DFT results

We ran r²SCAN ΔSCF on the metal atom (of those within 4 Å) whose 1s level changes most at interstitial H (charge +1) in amorphous In-Zn-O with In:Zn = 1:1 (remark: not checked against measurements; a learned potential made the glass; some sites include a lasting rearrangement of the glass) and found that its In 3d XPS BE shift variability between sites where the probed atom is In (1 SD, n = 14) is 0.15 eV. When a metal with a share of the trapped electrons at an O vacancy holding one H (charge -1; with two electrons trapped on metals) in amorphous In-Zn-O with In:Zn = 2:1 is calculated with HSE06 ΔSCF on r²SCAN geometries (remark: not checked against measurements; a learned potential made the glass; most sites may ionize in a larger cell; some sites aren't minima in HSE06; some sites include a lasting rearrangement of the glass; most sites are probably less stable than at charge +1), the In 3d XPS BE shift variability between sites where the probed atom is In (1 SD, n = 32) is 0.21 eV and the Zn 2p XPS BE shift variability between sites where the probed atom is Zn (1 SD, n = 5) is 0.29 eV.